Calculated properties

## TiRhPtZn [F-43m]
r²SCAN results
permittivity at 633 nm (ε1): 6.4
permittivity at 633 nm (ε2): 18

## BaAgInSn2 [I4mm]
r²SCAN results
permittivity at 633 nm (ε1): -1.4
permittivity at 633 nm (ε2): 16

## AlAuCaIn [Cmc2<sub>1</sub>]
r²SCAN results
permittivity at 633 nm (ε1): -0.86
permittivity at 633 nm (ε2): 22

## Ga<sub>7</sub>Ni<sub>2</sub>Y<sub>3</sub> [Cmmm]
r²SCAN results
permittivity at 633 nm (ε1): -7.6
permittivity at 633 nm (ε2): 16

## distrontium rhodate [I4/mmm]
r²SCAN results
permittivity at 633 nm (ε1): 4.6
permittivity at 633 nm (ε2): 2.4

## Ga<sub>2</sub>Ir<sub>3</sub>La<sub>3</sub> [Cmcm]
r²SCAN results
permittivity at 633 nm (ε1): 2.1
permittivity at 633 nm (ε2): 19

## CaGa<sub>2</sub>In<sub>4</sub> [Cmmm]
r²SCAN results
permittivity at 633 nm (ε1): -23
permittivity at 633 nm (ε2): 29

## B<sub>2</sub>CoIrSc [I-4m2]
r²SCAN results
permittivity at 633 nm (ε1): 7.2
permittivity at 633 nm (ε2): 20

## Y2IrZn [Fm-3m]
r²SCAN results
permittivity at 633 nm (ε1): 0.07
permittivity at 633 nm (ε2): 5.5

## GaPt<sub>3</sub>Zn<sub>2</sub> [P-3m1]
r²SCAN results
permittivity at 633 nm (ε1): -6.7
permittivity at 633 nm (ε2): 8.3

## Au<sub>3</sub>IrY<sub>4</sub> [P4/mmm]
r²SCAN results
permittivity at 633 nm (ε1): -2.6
permittivity at 633 nm (ε2): 6.7

## AgAlSbS4 [Imma]
r²SCAN results
permittivity at 633 nm (ε1): 8.0
permittivity at 633 nm (ε2): 1.5